First-principles data

## NaUO2(BO3) (space group Pbcm)
r2SCAN results
calculated smallest valence-to-conduction band separation at the same k-point: 2.28 eV
calculated energy gap including spin-orbit interaction: 2.10 eV

## TiW3 (space group #225)
r2SCAN results
mean linear expansion coefficient α at 100 K: 3.3 10⁻⁶/K
mean linear expansion coefficient α at 200 K: 4.9 10⁻⁶/K
mean linear expansion coefficient α at 300 K: 5.3 10⁻⁶/K
mean linear expansion coefficient α at 400 K: 5.5 10⁻⁶/K
mean linear expansion coefficient α at 500 K: 5.6 10⁻⁶/K
mean linear expansion coefficient α at 700 K: 5.7 10⁻⁶/K

## TiOsP (space group #189)
r2SCAN results
ΔH_f: -0.91 eV/atom

## ZnVO3 (space group #63)
r²SCAN+U results
single-axis rms displacement u_rms (Zn, 0 K): 0.042 angstrom
single-axis rms displacement u_rms (V, 0 K): 0.038 angstrom
single-axis rms displacement u_rms (O, 0 K): 0.062 angstrom

## RuB2 (ruthenium diboride) (space group #59)
r2SCAN results
percent a-axis strain at 1% volumetric strain: 0.43
percentage b-axis strain at 1% volumetric strain: 0.31
percentage change in lattice constant c for a volume change of 1%: 0.26

## LiEuAsS3 (space group P21/c)
PBEsol+U results
ion-clamped dielectric constant: 6.86
ε_ion: 6.34
refractive index n: 2.62
refractive index anisotropy (Δn): 0.260
reflectance in the transparent region below the gap: 0.200
electronic polarizability: 20.1 Å³ per formula unit

## Ba3CrSn2O9 (space group #12)
r²SCAN+U results
gravimetric heat capacity at constant volume (298 K): 0.364 kJ/(kg K)

## CeVO4Cl (space group #12), for T = 300 K
r2SCAN results
lattice thermal conductivity (k_L): 2.8 W m-1 K-1
κ_lat without phonon-isotope scattering: 2.8 W m-1 K-1
lattice thermal conductivity at a grain size of 100 nm: 2.3 W m-1 K-1
phonon thermal diffusivity: 1.4 mm²/s
ρc_v: 1.99 MJ/(m³ K)
heat-capacity-weighted anharmonic linewidth (% of frequency): 3.4

## Ca5SnS6 (space group #12), for T = 600 K
r2SCAN results
wavenumber below which vibrational modes carry 50% of the heat current: 62 cm^-1
wavenumber below which vibrational modes carry 90% of the heat current: 229 cm^-1

## pyrite-type GeN2 (space group Pa-3)
r2SCAN results
wavenumber of the highest-lying longitudinal polar phonon: 680 cm^-1

## K2MgSnTe4 (space group I-42m)
r²SCAN+rVV10 results
phonon free energy at 50 K: 19 meV atom⁻¹
phonon free energy at 100 K: 12 meV atom⁻¹
phonon free energy at 200 K: -17 meV atom⁻¹
phonon free energy at 298 K: -58 meV atom⁻¹
phonon free energy at 600 K: -227 meV atom⁻¹
phonon free energy at 1000 K: -511 meV atom⁻¹

## Gd2Zr2O7 (gadolinium zirconate) (space group #12), for T = 600 K
r2SCAN results
lattice thermal conductivity along the a axis within a single 100 nm grain: 2.5 W m-1 K-1
b-axis κ_ph within one 100 nm crystallite: 2.0 W m-1 K-1
κ_L along c in a single 100 nm grain: 2.0 W m-1 K-1